{"formula": "a 2-atom Sb cluster on graphene", "case": "lowest flat-lying form", "xc": "r2SCAN+rVV10", "shortest Sb-Sb distance within the cluster [Å]": 2.48, "shortest distance to a surface C atom [Å]": 3.70, "net Bader charge on the cluster [e]": 0.03, "net Hirshfeld spin moment on the cluster [μB]": 0.0, "adhesion energy against the free cluster frozen in this shape (positive if bound) [eV]": 0.33}
{"formula": "a 4-atom Sb cluster on bare tetragonal W2N(001), of the β-Mo2N type", "case": "lowest heaped or upright form", "xc": "DFT-PBEsol", "remark": "the surface is metastable, as it has a lower form", "shortest Sb-Sb distance within the cluster [Å]": 2.62, "shortest distance to a surface W atom [Å]": 2.82, "net Bader charge on the cluster [e]": -0.62, "net Hirshfeld spin moment on the cluster [μB]": 0.0, "adhesion energy against the free cluster frozen in this shape (positive if bound) [eV]": 8.39}
{"formula": "Sb_2/ML-WSe2 (ML = monolayer)", "case": "most stable three-dimensional or standing geometry", "xc": "r2SCAN+rVV10", "shortest Sb-Sb distance within the cluster [Å]": 2.48, "shortest distance to a surface Se atom [Å]": 3.77, "net Bader charge on the cluster [e]": 0.03, "net Hirshfeld spin moment on the cluster [μB]": 0.0, "adhesion energy against the free cluster frozen in this shape (positive if bound) [eV]": 0.28}
{"formula": "a 4-atom Sb cluster on Si(111), with one CH3 on each top Si atom", "case": "lowest flat-lying form", "xc": "r2SCAN+rVV10", "shortest Sb-Sb distance within the cluster [Å]": 2.77, "shortest distance to a surface H atom [Å]": 3.22, "net Bader charge on the cluster [e]": 0.05, "net Hirshfeld spin moment on the cluster [μB]": 0.0, "adhesion energy against the free cluster frozen in this shape (positive if bound) [eV]": 0.46}
{"formula": "Sb3 cluster on Ti(0001)", "case": "most stable horizontal arrangement", "xc": "DFT-PBEsol", "remark": "the program warned about an electronic state; the slab's magnetism may be an artefact", "shortest Sb-Sb distance within the cluster [Å]": 3.26, "shortest distance to a surface Ti atom [Å]": 2.68, "net Hirshfeld spin moment on the cluster [μB]": 0.0, "adhesion energy against the free cluster frozen in this shape (positive if bound) [eV]": 10.34}
{"formula": "Sb cluster with 6 atoms on a free-standing MoS2 single layer containing V_S at one in 16 top S sites", "case": "most stable three-dimensional or standing geometry", "xc": "r2SCAN+rVV10", "shortest Sb-Sb distance within the cluster [Å]": 2.80, "shortest distance to a surface Mo atom [Å]": 2.68, "net Bader charge on the cluster [e]": 0.42, "net Hirshfeld spin moment on the cluster [μB]": 0.0, "adhesion energy against the free cluster frozen in this shape (positive if bound) [eV]": 3.77}
{"formula": "cluster of 2 Sb atoms on TiN(111) where the next N layer is replaced in full by NH", "case": "most stable horizontal arrangement", "xc": "r2SCAN+rVV10", "remark": "an idealized termination", "shortest Sb-Sb distance within the cluster [Å]": 2.52, "shortest distance to a surface H atom [Å]": 2.76, "net Bader charge on the cluster [e]": -0.23, "net Hirshfeld spin moment on the cluster [μB]": 0.2, "adhesion energy against the free cluster frozen in this shape (positive if bound) [eV]": 0.64}
{"formula": "Sb_6 on one layer of hexagonal BN (h-BN)", "case": "most stable horizontal arrangement", "xc": "r2SCAN+rVV10", "shortest Sb-Sb distance within the cluster [Å]": 2.68, "shortest distance to a surface B atom [Å]": 3.62, "net Bader charge on the cluster [e]": 0.08, "net Hirshfeld spin moment on the cluster [μB]": 1.8, "adhesion energy against the free cluster frozen in this shape (positive if bound) [eV]": 0.88}